DFT results

Cu at the Σ9 (114)[1-10] symmetric tilt grain boundary in bcc Mo, substituting for Mo 1.3 Å from the boundary plane, one solute atom per 0.84 nm² / DFT (r2SCAN) (remark: this method missed its lab check) / E_seg relative to a substitutional site in bulk Mo (negative if bound): -0.61 eV